Simulation summary

fully H-covered Si(111) surface (one terminal H per first-layer Si), band of the Si-H stretch of SiH bonded to three Si (the higher in wavenumber of 2 such; 2 modes per cell) at the reacting site after the step Si-H* + Hf(NEtMe)4 → Si-Hf(NEtMe)3* + HNEtMe, 1.2 nm² cell / r2SCAN+rVV10 (remark: the product may have lower forms) / intensity-weighted band centre (harmonic): 2189 cm⁻¹ / Morse estimate of the anharmonic vibrational wave number: 2116 cm⁻¹ / ν̃_harm with H replaced by ²H: 1573 cm⁻¹
α-cristobalite SiO2(101) with 4.9 single silanols per nm², band of the O-H stretch of hydrogen-bonded OH bonded to Si (the lower in wavenumber of 2 such; one mode per cell) at the reacting site after the step O-H* + SiPh(OMe)3 → O-SiPh(OMe)2* + MeOH, 1.6 nm² cell / rev-vdW-DF2 (remark: such values missed their lab check in r2SCAN+rVV10; the product may have lower forms) / harmonic frequency: 3212 cm⁻¹